Calculated properties

Stillinger-Weber (force field) predicts that CdZn₄Se₂Te₃ (space group R3m) (remark: without LO-TO splitting) has a top zone-centre optical mode of 306 cm-1.
TASK predicts that AgCuIn₂Se₄ (space group I-42m) has a reciprocal of the direction-averaged inverse hole effective mass of 0.227 mₑ.
r²SCAN gives K2SnZn2Te4 (space group C2/m) (remark: without LO-TO splitting) a top zone-centre optical mode of 196 cm-1.
WC gives Ba₂SrZnS₄ (space group Cmmm) a calculated lowest direct bandgap of 1.014 eV.
TM predicts that Mo₄Al₃ (space group P6/mmm) has a volume of 14.8 Å³/atom.
GGA-PBEsol predicts that TaNbSi₂C₄ (space group P3m1) (-4.5% equibiaxial strain in (10-10)) has a ΔE vs. the undeformed cell of 69.93 meV per atom and a ⟨σ∥⟩ (tension positive) of -21.43 GPa.
HSE gives Ta2Tl (space group I4/mmm) a volume of 19.5 Å³/atom.
GGA-PBEsol predicts that Y2Ag2Se3S (space group Cm) (at 4 GPa) has a static dielectric constant κ of 14.9.
DFT-LDA gives Mn3MoRu2 (space group P4/mmm) (remark: doubtful) a net spin moment of 1.19 μ_B/atom.
PET-OMat-S (machine-learned potential) gives ilmenite-type LiNbO₃ (+1% equibiaxial strain in (0001), other strain components zero) a ΔE vs. the undeformed cell of 2.023 meV per atom and a ⟨σ∥⟩ (tension positive) of 2.775 GPa.
PBEsol+D3 gives LiAgSO₄ (space group I-4) a me* of 0.59 mₑ.
WC predicts that Na₂Mg₂AsSb (space group P4mm) has a reciprocal of the direction-averaged inverse hole effective mass of 0.439 mₑ.
HISS gives Sr₂Sb₂O₅ (space group C2/m) (remark: without LO-TO splitting) a top zone-centre optical mode of 755 cm-1.
HSEsol gives SbTe5 (space group P2/m) (+3% biaxial strain in the (001) plane, other dimensions held) a ΔE vs. the undeformed cell of 15.76 meV per atom and a ⟨σ∥⟩ (tension positive) of 2.463 GPa.
TPSSh predicts that PtS (space group P4₂/m) (ε_[110] = -4.5%, uniaxial) has a calculated energy band gap of 0.82 eV. In experiments on PtS (tetragonal, B17, P42/mmc), the band gap is 0.64 eV (polycrystal, thermal gap, p-type).
PET-OMAD-S (machine-learned potential) gives Li₆Cl₂I₃Br (space group P1) a heat of formation of -1.54 eV per atom.
r²SCAN gives HfTaNbCu (space group F-43m) (on the lattice of HfTaNbIr) a calculated energy band gap of 0.00 eV.
DD-r2SCANH predicts that CdMg₃O₄ (space group Cmmm) has a calculated lowest direct bandgap of 5.516 eV.
GGA-PBEsol gives LiVOsGe (space group F-43m) a B0 of 198 GPa.
HSE predicts that Ba4MgS5 (space group R-3m) has a softest optical mode frequency at q = 0 (negative if unstable) of 43.80 cm-1.
PET-MAD-S 1.6 (machine-learned potential) predicts that CuTe₂S (space group Cm) has a volume of 24.2 Å³/atom.
HSE predicts that CaMgS₂ (space group P4/mmm) (+1.2% equibiaxial strain in (001)) has a relative change in the (001) interplanar spacing of -0.526 %.
GGA-PBEsol gives Pd₂AgSn (space group P4/mmm) a volume of 16.5 Å³/atom.
PBEsol+DMFT gives YTiN₂ (space group R-3m) a largest long-lived d-shell local moment in the paramagnetic state of 0.089 μB, a maximum equal-time d-shell moment of 1.370 μB and a quasiparticle mass enhancement 1/Z of 1.137.